Relaxed structures from a DFT study of B on S's site in Zn4SeS3 (P-43m)

They can include metastable forms and reference structures, such as a clean host or a free molecule. Learned potentials proposed many of the starting structures, and made any amorphous part.

A periodic cell (BS17Se6Zn24, charge -3), relaxed in r2SCAN:
48
Lattice="-5.4591 -5.4591 5.4591 -5.4591 5.4591 5.4591 -5.4591 0 -10.9182" pbc="T T T"
Zn -6.844 -1.371 -9.528
Zn -6.636 1.58 -7.079
Zn -9.502 -1.39 -6.813
S -8.186 -2.761 -5.467
S -8.18 2.697 -5.463
Se -10.875 5.414 -5.488
Se -5.504 -0.045 -5.439
Zn -6.931 -1.397 -4.052
Zn -9.502 1.397 -4.08
Zn -9.739 -3.875 -3.856
Zn -12.073 -1.582 -3.847
B -10.916 -2.745 -2.736
S -5.491 -2.731 -2.697
S -8.195 0.032 -2.699
S -2.727 -0.022 -2.73
S -10.912 2.731 -2.734
Zn -9.763 -1.587 -1.614
Zn -6.94 -4.068 -1.393
Zn -14.906 -1.402 -1.411
Zn -4.08 -1.402 -1.394
Zn -12.328 1.396 -1.397
Zn -6.853 1.407 -1.442
Zn -9.529 4.093 -1.396
S -8.19 -2.715 0.031
Se -10.891 0.021 0.002
Se -5.461 0.011 0.009
S -8.177 2.725 0.005
Zn -9.525 -4.095 1.344
Zn -12.33 -1.391 1.345
Zn -6.87 -1.418 1.408
Zn -9.559 1.414 1.401
Zn -3.976 1.395 1.384
Zn -6.84 4.06 1.387
S -10.896 -2.73 2.694
S -13.634 -0.039 2.715
S -8.186 0.029 2.727
S -2.744 -0.042 2.729
S -5.427 2.732 2.686
S -5.478 -2.727 2.755
Zn -9.507 -1.419 4.045
Zn -6.816 1.42 4.049
Zn -6.851 -4.09 4.111
S -8.184 -2.71 5.422
Se -10.911 0.011 5.444
Se -5.485 0.022 5.444
S -8.197 2.728 5.443
Zn -9.521 1.411 6.892
S -8.185 0.027 8.148

A periodic cell (BS17Se6Zn24, charge -1), relaxed in r2SCAN:
48
Lattice="-5.4591 -5.4591 5.4591 -5.4591 5.4591 5.4591 -5.4591 0 -10.9182" pbc="T T T"
Zn -6.843 -1.322 -9.486
S -8.142 0.097 -8.142
Zn -9.472 -1.334 -6.858
Zn -6.819 1.868 -6.909
S -8.075 -2.699 -5.561
Se -5.503 0.119 -5.552
Se -10.872 -5.352 -5.388
Se -10.976 -0.11 -5.386
S -8.29 2.766 -5.377
Zn -6.833 -1.33 -4.107
Zn -9.559 -3.608 -4.044
Zn -12.271 -1.851 -4.023
Zn -9.545 1.318 -4.021
S -13.6 -0.101 -2.774
S -5.5 2.719 -2.759
B -10.899 -2.728 -2.743
S -8.233 -0.102 -2.696
S -2.73 -0.041 -2.733
S -10.915 2.731 -2.738
Zn -12.278 1.314 -1.453
Zn -6.856 -4.079 -1.425
Zn -9.583 -1.836 -1.422
Zn -4.063 -1.432 -1.386
Zn -15.005 -1.337 -1.368
Zn -6.914 1.371 -1.446
Zn -9.533 4.137 -1.442
Se -10.851 -0.094 -0.067
Se -5.481 -0.004 -0.013
S -8.211 2.747 -0.044
S -8.106 -2.787 0.084
Zn -9.526 -4.092 1.402
Zn -6.82 -1.405 1.444
Zn -12.354 -1.334 1.393
Zn -9.527 1.384 1.352
Zn -4.069 1.374 1.412
Zn -6.856 4.024 1.385
S -8.189 0.007 2.728
S -13.688 0.091 2.671
S -10.913 2.731 2.693
S -5.411 -2.738 2.752
S -5.463 2.722 2.76
Zn -6.85 -4.092 4.046
Zn -9.559 -1.403 4.016
Zn -6.844 1.371 4.114
S -8.271 -2.791 5.369
Se -10.905 -0.001 5.462
S -8.162 2.745 5.495
Zn -9.465 1.367 6.896

A periodic cell (BS17Se6Zn24, charge -1, atomic moments summing to 1.2 μB), relaxed in r2SCAN:
48
Lattice="-5.4591 -5.4591 5.4591 -5.4591 5.4591 5.4591 -5.4591 0 -10.9182" pbc="T T T"
Zn -6.852 -1.359 -9.503
Zn -6.882 1.644 -7.096
Zn -9.533 -1.397 -6.8
Se -5.488 0.104 -5.578
S -8.143 -2.733 -5.466
S -8.231 2.726 -5.465
Se -10.885 -5.354 -5.351
Se -10.988 -0.09 -5.361
Zn -6.81 -1.345 -4.138
Zn -9.531 1.372 -4.07
Zn -9.49 -3.815 -3.826
Zn -12.332 -1.627 -3.819
S -8.154 -0.008 -2.762
B -10.918 -2.738 -2.737
S -2.729 -0.005 -2.734
S -10.918 2.726 -2.735
Zn -9.503 -1.629 -1.646
Zn -6.838 -4.07 -1.416
Zn -4.059 -1.418 -1.414
Zn -12.301 1.371 -1.396
Zn -6.866 1.409 -1.432
Zn -9.524 4.098 -1.426
Zn -15.026 -1.343 -1.332
Se -10.843 -0.091 -0.106
S -8.154 -2.739 -0.016
Se -5.475 -0.006 -0.019
S -8.194 2.736 -0.022
Zn -12.302 -1.399 1.333
Zn -9.526 1.359 1.348
Zn -9.511 -4.07 1.353
Zn -6.857 -1.418 1.4
Zn -4.077 1.386 1.405
Zn -6.858 4.04 1.406
S -10.908 -2.735 2.698
S -13.598 -0.011 2.702
S -8.188 -0.008 2.724
S -2.774 -0.009 2.749
S -10.903 2.726 2.681
S -5.466 -2.735 2.752
S -5.469 2.724 2.767
Zn -6.866 -4.068 4.098
Zn -9.521 -1.417 4.052
Zn -6.848 1.359 4.104
S -8.221 -2.738 5.466
Se -10.904 -0.005 5.467
S -8.18 2.737 5.471
Zn -9.51 1.409 6.883
S -8.219 -0.006 8.211

A periodic cell (BS17Se6Zn24, charge +1), relaxed in r2SCAN with forces of up to 0.12 eV/Å left:
48
Lattice="-5.4591 -5.4591 5.4591 -5.4591 5.4591 5.4591 -5.4591 0 -10.9182" pbc="T T T"
Zn -6.627 1.317 -7.19
S -8.065 -2.665 -5.559
S -8.152 2.615 -5.629
Se -10.878 -0.003 -5.453
Se -5.542 0.018 -5.299
Zn -9.275 -4.219 -4.532
Zn -9.436 1.409 -4.077
Zn -6.882 -1.392 -3.936
S -10.855 2.765 -2.788
S -8.227 0.006 -2.688
S -2.72 -0.027 -2.686
S -5.495 2.722 -2.709
S -8.839 -4.774 -2.366
B -10.196 -3.463 -2.152
Zn -9.507 -1.614 -1.577
Zn -12.224 1.399 -1.498
Zn -4.082 -1.406 -1.389
Zn -6.92 1.401 -1.369
Zn -9.684 4.096 -1.287
Zn -6.898 -3.883 -1.243
Se -10.872 -0.032 -0.099
Se -5.475 0.013 -0.007
S -8.242 2.773 -0.019
S -8.168 -2.63 0.217
Zn -11.972 -1.808 0.957
Zn -9.549 1.398 1.387
Zn -4.089 1.398 1.386
Zn -6.893 4.057 1.403
Zn -9.471 -4.084 1.467
Zn -6.837 -1.297 1.497
S -2.744 -0.008 2.669
S -5.474 2.729 2.705
S -5.45 -2.696 2.758
S -8.211 0.072 2.768
S -10.943 2.697 2.764
Zn -6.85 -4.045 4.017
Zn -4.033 -1.377 4.022
Zn -9.575 -1.343 4.009
Zn -4.049 4.01 4.015
Zn -6.852 1.436 4.071
S -8.241 -2.743 5.397
Se -10.981 0.003 5.446
Se -5.483 5.41 5.4
S -8.203 2.724 5.466
Zn -7.203 -1.101 6.528
Zn -9.59 1.436 6.836
Zn -6.881 4.038 6.861
S -8.226 0.039 8.185

A periodic cell (BS17Se6Zn24, charge +1, atomic moments summing to 1.2 μB), relaxed in r2SCAN with forces of up to 0.11 eV/Å left:
48
Lattice="-5.4591 -5.4591 5.4591 -5.4591 5.4591 5.4591 -5.4591 0 -10.9182" pbc="T T T"
S -8.087 0.082 -8.234
Zn -6.575 1.411 -6.966
S -8.1 -2.674 -5.587
S -8.156 2.641 -5.588
Se -10.86 0.007 -5.502
Se -5.535 -0.035 -5.279
Zn -9.652 -3.826 -4.418
Zn -9.463 1.381 -4.05
Zn -6.933 -1.439 -3.957
S -10.858 2.767 -2.778
S -8.286 -0.075 -2.676
S -2.725 -0.038 -2.713
S -5.517 2.7 -2.698
S -8.742 -4.895 -2.419
B -10.078 -3.564 -2.328
Zn -12.251 1.403 -1.492
Zn -9.569 -1.666 -1.439
Zn -4.077 -1.417 -1.395
Zn -6.948 1.337 -1.383
Zn -6.904 -3.922 -1.256
Zn -9.643 4.083 -1.283
Se -10.894 -0.036 -0.088
Se -5.46 0.011 -0.009
S -8.231 2.735 -0.018
S -8.168 -2.652 0.209
Zn -12.037 -1.733 1.052
Zn -1.385 -1.379 1.376
Zn -9.547 1.394 1.395
Zn -4.056 1.393 1.39
Zn -6.884 4.041 1.387
Zn -9.492 -4.091 1.461
Zn -6.826 -1.3 1.488
S -5.425 -2.686 2.742
S -5.457 2.727 2.696
S -8.214 0.057 2.763
S -10.952 2.69 2.759
Zn -6.839 -4.065 3.989
Zn -9.577 -1.363 4.01
Zn -3.966 -1.334 3.964
Zn -6.858 1.451 4.057
S -8.229 -2.755 5.373
Se -10.971 -0.003 5.441
S -8.19 2.735 5.472
Zn -7.178 -1.105 6.48
Zn -9.575 1.429 6.827
S -8.197 0.02 8.155
Zn -9.501 -1.427 9.462
Se -10.915 -0.024 10.833

A periodic cell (BS17Se6Zn24, charge +3), relaxed in r2SCAN:
48
Lattice="-5.4591 -5.4591 5.4591 -5.4591 5.4591 5.4591 -5.4591 0 -10.9182" pbc="T T T"
Se -5.54 0.055 -10.823
Zn -6.911 -1.394 -9.459
Zn -9.493 -1.6 -6.837
Zn -7.25 1.075 -6.55
Se -5.388 0.045 -5.559
S -8.187 2.891 -5.603
S -8.009 -2.826 -5.537
Se -10.592 -0.499 -4.821
Zn -9.143 -4.364 -4.337
Zn -6.645 -1.499 -4.187
Zn -9.532 1.728 -4.206
Zn -4.057 1.347 -3.974
B -9.483 -0.971 -3.186
S -8.058 0.19 -3.09
S -10.933 2.739 -2.751
S -2.762 -0.052 -2.673
S -5.502 2.662 -2.723
Zn -12.18 1.255 -1.469
Zn -6.844 -4.078 -1.368
Zn -4.107 -1.417 -1.369
Zn -9.495 4.012 -1.437
Zn -9.557 -1.775 -1.348
Zn -6.851 1.431 -1.29
Se -10.832 -0.136 -0.064
Se -5.538 -0.063 0.016
S -8.251 2.692 0.018
S -8.177 -2.83 0.082
Zn -12.239 -1.417 1.403
Zn -6.914 -1.407 1.444
Zn -9.554 1.318 1.394
Zn -4.197 1.343 1.435
Zn -6.935 4.062 1.39
S -13.581 -0.059 2.749
S -10.911 2.678 2.743
S -5.54 -2.731 2.793
S -8.242 -0.057 2.795
S -2.875 -0.064 2.77
S -5.533 2.713 2.757
Zn -7.185 1.631 3.857
Zn -4.235 4.142 4.032
Zn -6.918 -4.079 4.066
Zn -9.638 -1.442 4.079
S -8.324 -2.826 5.46
Se -10.951 -0.029 5.5
S -8.235 2.722 5.533
Zn -7.356 -1.217 6.642
Zn -9.638 1.428 6.887
S -8.295 0.047 8.222

A periodic cell (BS17Se6Zn24, charge -2, atomic moments summing to 0.6 μB), relaxed in r2SCAN:
48
Lattice="-5.4591 -5.4591 5.4591 -5.4591 5.4591 5.4591 -5.4591 0 -10.9182" pbc="T T T"
Zn -6.837 -1.334 -9.5
S -8.154 0.044 -8.156
Zn -6.734 1.778 -6.934
Zn -9.482 -1.346 -6.847
S -8.125 -2.714 -5.518
Se -5.497 0.054 -5.494
Se -10.864 -5.401 -5.42
S -8.245 2.746 -5.403
Zn -6.861 -1.359 -4.081
Zn -9.622 -3.679 -3.967
Zn -12.185 -1.753 -3.979
Zn -9.526 1.352 -4.037
S -5.471 2.728 -2.755
B -10.918 -2.729 -2.733
S -5.464 -2.73 -2.731
S -8.217 -0.054 -2.693
S -2.721 -0.037 -2.73
S -10.917 2.731 -2.732
Zn -9.633 -1.765 -1.491
Zn -6.882 -4.08 -1.41
Zn -14.966 -1.355 -1.382
Zn -4.063 -1.42 -1.386
Zn -12.303 1.351 -1.418
Zn -6.893 1.388 -1.448
Zn -9.534 4.12 -1.422
Se -10.863 -0.05 -0.039
Se -5.47 0.011 -0.006
S -8.196 2.738 -0.021
S -8.137 -2.756 0.062
Zn -9.52 -4.092 1.391
Zn -6.832 -1.405 1.43
Zn -12.345 -1.345 1.385
Zn -9.544 1.397 1.371
Zn -4.021 1.381 1.408
Zn -6.843 4.037 1.384
S -13.67 0.041 2.697
S -8.184 0.018 2.725
S -5.44 2.73 2.729
S -5.433 -2.733 2.753
Zn -9.53 -1.408 4.029
Zn -6.844 -4.091 4.072
Zn -6.827 1.397 4.085
S -8.225 -2.756 5.395
Se -10.898 0.007 5.46
Se -5.501 -0.045 5.493
S -8.168 2.741 5.475
Zn -9.474 1.387 6.904
S -8.15 -0.047 8.149

A periodic cell (BS17Se6Zn24, atomic moments summing to 0.6 μB), relaxed in r2SCAN with forces of up to 0.11 eV/Å left:
48
Lattice="-5.4591 -5.4591 5.4591 -5.4591 5.4591 5.4591 -5.4591 0 -10.9182" pbc="T T T"
Zn -6.875 -1.351 -9.475
Zn -6.97 1.724 -7.051
Zn -9.53 -1.397 -6.801
Se -5.478 0.187 -5.655
S -8.088 -2.712 -5.5
S -8.279 2.743 -5.427
Se -10.913 -5.331 -5.32
Se -11.001 -0.182 -5.285
Zn -6.769 -1.304 -4.168
Zn -9.552 1.337 -4.039
Zn -9.435 -3.783 -3.933
Zn -12.446 -1.721 -3.843
S -8.149 -0.041 -2.766
S -5.466 2.715 -2.76
B -10.866 -2.735 -2.746
S -2.739 -0.005 -2.733
S -10.92 2.729 -2.734
Zn -9.421 -1.675 -1.563
Zn -9.513 4.119 -1.457
Zn -4.054 -1.423 -1.407
Zn -12.28 1.336 -1.42
Zn -6.871 1.394 -1.421
Se -10.833 -0.137 -0.128
S -8.106 -2.776 0.008
Se -5.487 -0.028 -0.019
S -8.205 2.75 -0.041
Zn -12.303 -1.392 1.347
Zn -9.508 1.348 1.324
Zn -9.51 -4.069 1.365
Zn -6.839 -1.417 1.425
Zn -4.148 1.373 1.417
Zn -6.873 4.031 1.418
S -10.884 2.736 2.647
S -13.6 0.036 2.679
S -8.192 -0.014 2.732
S -5.454 -2.744 2.766
S -2.786 0.037 2.766
S -5.506 2.708 2.813
Zn -9.543 -1.412 4.045
Zn -12.249 1.379 4.029
Zn -6.877 -4.077 4.088
Zn -4.155 4.129 4.149
Zn -6.877 1.321 4.154
S -8.276 -2.783 5.456
Se -10.907 -0.026 5.479
S -8.184 2.734 5.498
Zn -9.517 1.386 6.884
S -8.229 -0.046 8.226

A periodic cell (BS17Se6Zn24, atomic moments summing to 1.8 μB), relaxed in r2SCAN with forces of up to 0.16 eV/Å left:
48
Lattice="-5.4591 -5.4591 5.4591 -5.4591 5.4591 5.4591 -5.4591 0 -10.9182" pbc="T T T"
Zn -6.862 -1.403 -9.511
S -8.177 0.006 -8.18
Zn -6.786 1.486 -6.954
Zn -9.518 -1.397 -6.849
Zn -9.523 4.068 -6.831
Se -5.461 0.026 -5.494
S -8.177 2.717 -5.476
Se -10.921 -5.433 -5.428
S -8.206 -2.738 -5.449
Se -10.932 -0.03 -5.432
Zn -6.861 -1.392 -4.09
Zn -9.509 1.389 -4.065
Zn -9.598 -3.971 -3.965
Zn -12.242 -1.494 -3.965
B -10.921 -2.736 -2.731
S -13.64 -0.03 -2.724
S -8.2 -0.031 -2.739
S -2.734 -0.007 -2.731
S -10.92 2.715 -2.732
S -5.464 2.723 -2.736
Zn -9.603 -1.496 -1.498
Zn -6.868 -4.059 -1.413
Zn -4.067 -1.412 -1.405
Zn -12.33 1.389 -1.395
Zn -6.869 1.386 -1.413
Zn -9.521 4.055 -1.407
S -8.204 -2.73 -0.024
Se -10.908 -0.031 -0.029
Se -5.46 -0.002 -0.002
S -8.19 2.721 -0.009
Zn -9.512 -4.059 1.389
Zn -12.327 -1.398 1.386
Zn -6.86 -1.415 1.389
Zn -9.51 1.383 1.387
Zn -4.057 1.398 1.411
Zn -6.859 4.045 1.405
S -5.458 -2.74 2.734
S -13.664 0.005 2.719
S -8.191 -0.021 2.728
S -10.92 2.723 2.704
S -5.463 2.721 2.752
Zn -6.874 -4.06 4.068
Zn -9.524 -1.413 4.07
Zn -6.873 1.382 4.072
S -8.179 -2.73 5.481
Se -10.928 -0.003 5.457
S -8.193 2.722 5.465
Zn -9.515 1.383 6.867

A periodic cell (BS17Se6Zn24, charge +2, atomic moments summing to 0.6 μB), relaxed in r2SCAN:
48
Lattice="-5.4591 -5.4591 5.4591 -5.4591 5.4591 5.4591 -5.4591 0 -10.9182" pbc="T T T"
Zn -6.8 -1.318 -9.506
Zn -9.467 -1.61 -6.857
Zn -7.247 1.075 -6.558
S -7.924 -2.825 -5.648
Se -5.362 0.077 -5.574
S -8.238 2.805 -5.51
Se -10.851 -5.216 -5.226
Se -10.647 -0.593 -4.886
Zn -6.63 -1.499 -4.248
Zn -9.47 1.493 -4.087
Zn -9.264 -3.609 -3.87
B -9.594 -1.478 -3.346
S -8.154 -0.175 -2.988
S -10.873 2.722 -2.795
S -5.582 2.658 -2.761
S -2.736 -0.038 -2.684
Zn -12.16 1.254 -1.539
Zn -9.473 4.066 -1.492
Zn -6.848 -4.082 -1.391
Zn -4.083 -1.412 -1.381
Zn -9.669 -1.778 -1.314
Zn -6.908 1.355 -1.346
Se -10.858 -0.119 -0.059
Se -5.523 -0.045 0.006
S -8.244 2.698 -0.02
S -8.174 -2.809 0.064
Zn -6.888 -1.42 1.421
Zn -12.334 -1.347 1.395
Zn -9.538 1.325 1.382
Zn -6.914 4.055 1.374
Zn -9.512 -4.081 1.483
Zn -4.202 1.374 1.455
S -2.854 -0.052 2.738
S -13.637 0.064 2.697
S -10.881 2.684 2.725
S -5.531 -2.747 2.771
S -8.226 -0.064 2.782
S -5.518 2.756 2.807
Zn -7.171 1.622 3.869
Zn -9.674 -1.466 4.029
Zn -6.851 -4.129 4.116
Zn -4.226 4.196 4.175
S -8.362 -2.847 5.408
Se -10.933 -0.022 5.477
S -8.193 2.752 5.543
Zn -7.409 -1.229 6.59
Zn -9.607 1.431 6.885
S -8.295 0.004 8.22

A periodic cell (BS17Se6Zn24, charge +5), relaxed in r2SCAN with forces of up to 0.15 eV/Å left:
48
Lattice="-5.4591 -5.4591 5.4591 -5.4591 5.4591 5.4591 -5.4591 0 -10.9182" pbc="T T T"
S -7.935 0.302 -8.403
Zn -9.347 3.877 -7.028
Zn -9.789 -1.756 -6.495
Zn -7.07 1.232 -6.422
Se -5.369 0.032 -5.46
S -8.027 -2.649 -5.43
Se -10.848 0.055 -5.442
S -8.237 2.814 -5.361
Se -11.017 -5.196 -5.217
Zn -8.936 -4.283 -4.223
Zn -12.214 3.808 -4.04
Zn -6.685 -1.338 -3.949
Zn -9.488 1.401 -3.934
S -8.092 0.041 -2.734
S -2.737 0 -2.738
S -10.832 2.737 -2.653
S -13.686 0.104 -2.601
Zn -4.023 -1.367 -1.371
Zn -12.189 1.422 -1.364
Zn -6.819 1.469 -1.362
Zn -9.45 4.076 -1.367
Zn -6.727 -4.011 -1.344
Zn -9.081 -1.064 -1.048
S -8.091 -2.751 0.044
Se -10.889 -0.02 0.013
Se -5.433 0.026 -0.007
S -8.165 2.744 0.005
B -1.644 1.154 1.134
Zn -9.46 -4.013 1.41
Zn -6.834 -1.331 1.388
Zn -9.49 1.454 1.388
Zn -6.904 4.106 1.353
Zn -12.21 -1.418 1.452
Zn -4.39 1.49 1.464
S -10.864 -2.762 2.735
S -5.408 -2.653 2.692
S -8.123 0.054 2.712
S -13.5 -0.033 2.832
S -10.829 2.738 2.772
S -5.561 2.839 2.825
Zn -9.783 -1.065 3.718
Zn -6.78 -4.087 3.753
Zn -6.901 1.421 4.097
Se -10.83 -0.009 5.53
S -8.171 2.756 5.489
S -7.944 -2.926 5.734
Zn -7.122 -0.945 6.683
Zn -9.494 1.46 6.855

A periodic cell (BS17Se6Zn24, charge +5), relaxed in r2SCAN:
48
Lattice="-5.4591 -5.4591 5.4591 -5.4591 5.4591 5.4591 -5.4591 0 -10.9182" pbc="T T T"
Zn -7.247 1.041 -6.534
Se -5.442 0.022 -5.463
S -8.218 2.762 -5.458
S -8.457 -2.501 -5.185
Se -10.818 -0.209 -5.236
B -9.291 -1.124 -4.333
Zn -9.303 -4.485 -4.221
Zn -6.531 -1.473 -3.991
Zn -4.037 1.341 -3.984
Zn -9.613 1.694 -4.037
S -8.457 -0.261 -2.956
S -5.453 2.692 -2.761
S -2.754 -0.057 -2.693
S -10.986 2.811 -2.655
Zn -12.045 1.062 -1.75
Zn -4.039 -1.426 -1.362
Zn -9.499 4.041 -1.331
Zn -6.566 1.712 -1.079
Zn -9.288 -1.222 -0.964
S -8.173 -2.836 0.037
Se -5.516 -0.088 -0.011
Se -0.083 0.001 0.013
Se -10.997 -0.005 0.053
S -8.233 2.705 0.051
Zn -6.888 -1.438 1.415
Zn -1.448 -1.425 1.382
Zn -4.17 1.346 1.39
Zn -6.893 4.072 1.433
Zn -12.326 -1.475 1.467
Zn -9.493 1.351 1.451
S -5.55 -2.82 2.691
S -2.792 -0.027 2.692
S -5.482 2.695 2.733
S -13.608 -0.069 2.803
S -8.189 -0.069 2.751
S -10.854 2.629 2.817
Zn -4.192 -1.441 3.772
Zn -7.107 1.594 3.838
Zn -6.925 -4.09 4.031
Zn -9.58 -1.403 4.031
Zn -12.277 1.349 4.1
Zn -4.186 4.012 4.092
S -8.302 -2.832 5.41
Se -10.942 -0.08 5.469
S -8.196 2.671 5.506
Zn -7.421 -1.206 6.597
Zn -9.62 1.383 6.8
S -8.324 0.001 8.237

A periodic cell (BS17Se6Zn24, charge +4, atomic moments summing to 0.5 μB), relaxed in r2SCAN:
48
Lattice="-5.4591 -5.4591 5.4591 -5.4591 5.4591 5.4591 -5.4591 0 -10.9182" pbc="T T T"
Se -5.55 0.064 -10.821
Zn -7.423 1.127 -6.66
Se -5.329 0.259 -5.875
S -8.358 2.781 -5.477
S -8.249 -2.744 -5.43
Zn -9.48 -4.147 -4.055
Zn -9.684 1.428 -4.077
Zn -4.088 1.376 -4.007
Zn -7.029 -1.579 -3.928
S -8.134 0.126 -2.889
S -2.752 0.028 -2.762
S -11.05 2.706 -2.752
B -9.365 -4.241 -1.617
Zn -4.026 -1.357 -1.398
Zn -12.41 1.397 -1.429
Zn -6.837 1.449 -1.432
Zn -9.574 3.776 -1.428
Zn -9.225 -0.99 -1.275
S -8.447 -2.994 -0.508
Se -10.96 0.015 -0.057
Se -5.543 -0.037 -0.065
S -8.178 2.697 -0.022
Zn -12.118 -1.693 1.093
Zn -1.493 -1.385 1.394
Zn -9.486 1.377 1.352
Zn -4.224 1.421 1.389
Zn -6.911 4.086 1.38
Zn -6.614 -1.097 1.729
S -10.822 2.81 2.611
S -5.545 -2.779 2.748
S -10.91 -2.72 2.685
S -2.934 -0.072 2.675
S -5.557 2.758 2.727
S -8.253 0.031 2.764
S -13.673 0.014 2.892
Zn -11.977 1.417 3.972
Zn -4.25 4.138 4.042
Zn -6.933 -4.059 4.089
Zn -4.182 -1.481 4.081
Zn -9.563 -1.392 4.051
Zn -6.905 1.454 4.088
S -8.313 -2.778 5.447
Se -10.913 -0.012 5.481
Se -5.53 -0.042 5.468
S -8.245 2.749 5.46
Zn -7.339 -1.081 6.551
Zn -9.575 1.462 6.846
S -8.32 0.037 8.232

A periodic cell (BS17Se6Zn24, charge +4, atomic moments summing to 0.5 μB), relaxed in r2SCAN with forces of up to 0.14 eV/Å left:
48
Lattice="-5.4591 -5.4591 5.4591 -5.4591 5.4591 5.4591 -5.4591 0 -10.9182" pbc="T T T"
Zn -6.869 -1.402 -9.505
Zn -7.245 1.06 -6.516
Se -5.407 0.054 -5.48
Se -10.958 -5.396 -5.367
S -8.251 2.753 -5.429
S -8.288 -2.501 -5.327
Se -10.797 -0.312 -5.21
B -9.389 -1.464 -4.167
Zn -9.365 -4.156 -4.147
Zn -6.522 -1.447 -4.023
Zn -9.605 1.548 -4.037
S -8.416 -0.335 -2.979
S -5.476 2.724 -2.771
S -2.742 -0.027 -2.676
S -10.94 2.782 -2.673
Zn -12.051 1.085 -1.711
Zn -4.016 -1.425 -1.351
Zn -9.474 4.077 -1.376
Zn -9.253 -1.242 -1.053
Zn -6.57 1.704 -1.092
S -8.151 -2.823 0.05
Se -5.495 -0.074 0.004
Se -10.962 -0.044 0.036
S -8.226 2.73 0.039
Zn -6.878 -1.431 1.424
Zn -9.496 1.355 1.421
Zn -4.158 1.378 1.413
Zn -6.889 4.081 1.445
Zn -9.488 -4.088 1.477
Zn -12.375 -1.418 1.457
S -5.532 -2.797 2.714
S -8.186 -0.05 2.749
S -2.78 -0.002 2.699
S -13.646 0.024 2.757
S -10.834 2.651 2.802
S -5.481 2.72 2.769
Zn -4.139 -1.443 3.817
Zn -7.068 1.559 3.887
Zn -9.584 -1.392 4.031
Zn -6.893 -4.085 4.079
Zn -12.272 1.358 4.088
Zn -4.187 4.064 4.142
S -8.318 -2.813 5.411
Se -10.929 -0.055 5.487
S -8.167 2.684 5.529
Zn -7.386 -1.184 6.58
Zn -9.592 1.397 6.84
S -8.306 -0.007 8.247

A periodic cell (BS17Se6Zn24, charge +3), relaxed in r2SCAN:
48
Lattice="-5.4591 -5.4591 5.4591 -5.4591 5.4591 5.4591 -5.4591 0 -10.9182" pbc="T T T"
Zn -6.898 -1.352 -9.457
Zn -7.016 1.763 -7.078
Zn -9.509 -1.332 -6.836
Se -5.482 0.246 -5.727
S -8.102 -2.642 -5.46
S -8.363 2.655 -5.378
Se -11.015 -0.216 -5.301
Zn -9.097 -4.372 -4.419
Zn -6.677 -1.246 -4.21
Zn -9.638 1.257 -4.002
S -8.055 0.039 -2.81
S -2.717 -0.008 -2.806
S -10.897 2.763 -2.759
S -13.621 -0.172 -2.506
B -12.329 -1.384 -1.952
Zn -4.01 -1.371 -1.439
Zn -6.763 1.446 -1.435
Zn -12.295 1.576 -1.436
Zn -9.536 4.147 -1.445
Zn -8.936 -1.212 -1.196
Se -11.153 -0.513 -0.553
Se -5.465 -0.04 -0.05
S -8.183 2.757 -0.101
S -8.021 -2.824 0.006
Zn -9.504 -4.097 1.311
Zn -12.352 -1.591 1.429
Zn -6.769 -1.42 1.408
Zn -4.124 1.344 1.374
Zn -6.847 4.04 1.384
Zn -9.193 1.652 1.595
S -10.869 2.77 2.624
S -10.828 -2.74 2.674
S -13.515 -0.026 2.683
S -8.163 -0.041 2.688
S -2.752 0.073 2.746
S -5.521 2.646 2.739
S -5.393 -2.722 2.762
Zn -6.877 -4.066 3.96
Zn -9.486 -1.404 4.032
Zn -12.17 1.378 3.985
Zn -6.842 1.272 4.126
Zn -4.322 3.933 4.202
S -8.248 -2.839 5.395
Se -10.862 -0.049 5.448
S -8.117 2.757 5.429
Se -5.527 -5.372 5.515
Zn -9.703 1.649 6.594
Zn -6.894 -1.825 6.869

A periodic cell (BS17Se6Zn24, charge +3), relaxed in r2SCAN:
48
Lattice="-5.4591 -5.4591 5.4591 -5.4591 5.4591 5.4591 -5.4591 0 -10.9182" pbc="T T T"
Zn -7.436 1.113 -6.66
Se -5.261 0.398 -5.931
S -8.324 2.774 -5.483
S -8.266 -2.758 -5.39
Se -10.931 -5.296 -5.265
Zn -9.677 1.484 -4.068
Zn -7.031 -1.593 -3.924
Zn -9.561 -3.925 -3.702
S -8.096 0.149 -2.912
S -2.739 0.005 -2.706
S -11.002 2.759 -2.692
B -9.635 -3.717 -1.593
Zn -9.411 3.979 -1.562
Zn -4.063 -1.385 -1.38
Zn -9.266 -1.08 -1.438
Zn -12.374 1.423 -1.371
Zn -6.845 1.49 -1.41
S -8.386 -2.96 -0.42
Se -10.903 -0.048 -0.122
Se -5.542 -0.005 -0.045
S -8.197 2.765 -0.032
Zn -12.232 -1.528 1.243
Zn -9.501 1.384 1.288
Zn -1.423 -1.349 1.407
Zn -4.217 1.455 1.416
Zn -6.891 4.096 1.386
Zn -9.5 -4.081 1.504
Zn -6.614 -1.073 1.751
S -13.486 -0.137 2.6
S -10.847 2.767 2.627
S -10.892 -2.731 2.68
S -2.943 -0.082 2.677
S -5.55 -2.763 2.773
S -8.266 0.059 2.765
S -5.535 2.799 2.772
Zn -12.103 1.247 3.831
Zn -6.907 -4.074 4.149
Zn -4.163 -1.486 4.125
Zn -9.581 -1.393 4.053
Zn -6.913 1.472 4.093
Zn -4.226 4.187 4.127
S -8.301 -2.746 5.471
Se -10.917 0.026 5.475
Se -5.531 -0.018 5.493
S -8.217 2.783 5.487
Zn -7.329 -1.061 6.596
Zn -9.571 1.49 6.85
S -8.315 0.082 8.257
